{"compound": "a-SiO₂ slab with a surface OH concentration of 4.1 per nm²", "system": "reaction O-H* + SiH2(NHtBu)2 → O-SiH(NHtBu)2* + H2 (first ligand exchange), simulation cell of area 1.45 nm²", "method": "HSE06-D3(BJ)//r²SCAN+rVV10", "remark": "r2SCAN+rVV10 missed its lab check on barriers; one patch of a glass that a learned potential made", "energy barrier relative to the adsorbed reactants [eV]": 1.77, "transition state energy ETS referenced to the non-interacting reactants [eV]": 0.41, "reverse barrier from the adsorbed products [eV]": 2.45, "overall Ea (max. rise from any state to a later state, incl. desorption) [eV]": 1.77}